DFT-LDA predicts that the (101) surface plane of TlSe (I4/mcm) (7.8 Å film) has a mean nearest-neighbor separation of 2.721 angstrom, a height difference between the highest and lowest nuclei in the film of 5.794 angstrom and a shortest interatomic distance d_min of 2.482 angstrom.
DFT (PBEsol) predicts that the (010) surface plane of ordered GeS₀.₅Te₀.₅ (Cm) (8.0 Å film) has a mean nearest-neighbor separation of 2.533 angstrom, a height difference between the highest and lowest nuclei in the film of 6.308 angstrom and a shortest interatomic distance d_min of 2.434 angstrom.
DFT (PBEsol) gives the (110) surface plane of ordered Zr₀.₅Ti₀.₅Si₂ (F222) (6.4 Å film) a mean nearest-neighbor separation of 2.503 angstrom, a height difference between the highest and lowest nuclei in the film of 5.627 angstrom and a shortest interatomic distance d_min of 2.434 angstrom.
DFT (PBEsol) gives the (110) surface of rock-salt TaC (Fm-3m) (6.3 Å film) a mean nearest-neighbor separation of 2.127 angstrom, a height difference between the highest and lowest nuclei in the film of 4.726 angstrom and a shortest interatomic distance d_min of 2.085 angstrom.
DFT-LDA gives a (110) film of RuAl (about 8 Å thick, with Ti for the outermost Al) a mean nearest-neighbor separation of 2.549 angstrom, a thickness between the outermost atoms of 6.266 angstrom and a substituent–host NN distance in the slab of 2.544 angstrom.
DFT (PBEsol) gives the (001) surface plane of NbYO₄ (P2/c) (10.5 Å film) a mean nearest-neighbor separation of 1.941 angstrom, a height difference between the highest and lowest nuclei in the film of 9.874 angstrom and a shortest interatomic distance d_min of 1.830 angstrom.
DFT (PBE) gives the (110) surface plane of δ-HfN (4.8 Å film) a mean nearest-neighbor separation of 2.220 angstrom, a height difference between the highest and lowest nuclei in the film of 3.066 angstrom and a shortest interatomic distance d_min of 2.219 angstrom.
DFT (PBE) predicts that the (010) surface plane of Au₂S₃ (Fdd2) (3.6 Å film) has a mean nearest-neighbor separation of 2.318 angstrom, a height difference between the highest and lowest nuclei in the film of 2.977 angstrom and a shortest interatomic distance d_min of 2.293 angstrom.